## CsLiCrO4 in F-43m, +1.5% biaxial strain in the (111) plane
GGA-PBE results
remark: doubtful
directionally averaged hole effective mass (harmonic mean): 2.741 m_e